First-principles data

ZrHf₃O₈ (space group #1), ordered P1 structure with 41% unlike-atom pairs by r²SCAN (remark: doubtful: it includes the strain energy of another functional's geometry) → energy relative to the P1 ordering with 50% unlike pairs 0.271 meV atom⁻¹